[r2SCAN on HSE06 geometries] GaP, P_Ga defect, charge -1, spin 1/2, about C3v symmetry, nucleus: P with 1 P at 2.29 Å and 3 Ga at 2.35 to 2.36 Å, 2.29 Å from the atom with the most spin, mean of 3 alike (remark: the isotropic part lacks core polarization): isotropic ³¹P hyperfine coupling a = 195 MHz, axial ³¹P hyperfine coupling b (A∥ = a + 2b) = 36.8 MHz